DFT results

Task: estimate the PET-MAD-S 1.6 (machine-learned potential) result for AlCsTe₂ in C2/c.
Answer: softest optical mode frequency at q = 0 (negative if unstable) 25.95 cm-1